PBE run on monoclinic BaSeTe (#9) finished: calculated energy gap = 0.42 eV
revTPSS run on trigonal MgPb₂S₂Se (#156) finished: calculated energy gap = 0.97 eV
PBE run on Pb2HfZrO6 (Fm-3m) finished: calculated energy gap = 2.36 eV
GLLB-SC run on HT-clinoenstatite magnesium metasilicate, +1% uniaxial strain along [100] finished: calculated energy gap = 8.21 eV [observed: unstrained MgSiO3 (enstatite, Pbca): band gap 8.8 eV (300 K, normal-incidence specular reflectance)]